Simulation summary

crystal & space group & case & functional & remark & electron affinity χ [eV] & observed \\
\hline
HfO$_2$ (hafnium oxide) & - & thin film exposing the (100) face, approximately 7 Å thick & DFT (PBE) & - & 2.0 & - \\
Sn$_4$S$_5$Se$_3$ & Cm & free-standing 2D crystal, layer count 1 & optB88-vdW & doubtful & 5.5 & - \\
SnBiSbS$_4$ & - & free-standing 2D crystal & PBE0@PBE & doubtful & 4.7 & - \\
ScAlN$_2$ & P3m1 & (11$\bar{2}$0) surface, thickness t = 10.0 Å & SCAN & - & 1.9 & - \\
RbF (rubidium fluoride) & - & thin film exposing the (001) face, approximately 11 Å thick & DFT-LDA & - & 0.9 & - \\
CdHgSSe & R3m & (11$\bar{2}$0) surface, thickness t = 4.2 Å & DFT (PBE) & - & 3.8 & - \\
low quartz (silica) & - & (0001) surface, thickness t = 10.9 Å & r2SCAN meta-GGA & - & 4.2 & SiO2 (amorphous): electron affinity = 0.9 eV (300 K, approximate) \\
β-germanium nitride & P6$_3$/m & (0001) surface, thickness t = 7.8 Å & HSE06@PBE & - & 4.9 & - \\
Ba$_2$CdAs$_2$ & Cmc2$_1$ & (100) surface, thickness t = 6.8 Å & HSE06@PBE & - & 2.6 & - \\
Sn$_2$SSe$_3$ & Pc & free-standing 2D crystal, layer count 1 & r²SCAN+D3(BJ) & doubtful & 5.1 & - \\
GaInAsSb & P3m1 & (11$\bar{2}$0) surface, thickness t = 8.6 Å & r2SCAN meta-GGA & - & 3.8 & - \\
CsKPtCl$_3$Br$_3$ & R3m & (11$\bar{2}$0) surface, thickness t = 11.2 Å & r²SCAN+D3(BJ)-ATM & - & 5.0 & - \\